{"formula": "AgCuSb", "sg": "F-43m", "xc": "PBEsol", "wavenumber of the lowest-lying optical phonon at the Brillouin zone centre (negative if imaginary) [cm^-1]": 114.3, "e-ph coupling constant": 0.334, "electronic MFP λe (T = 300 K) [nm]": 13.11}
{"formula": "SrAgSi3", "sg": "I4mm", "xc": "PET-OMAD-S (machine-learned potential)", "wavenumber of the lowest-lying optical phonon at the Brillouin zone centre (negative if imaginary) [cm^-1]": 95.87}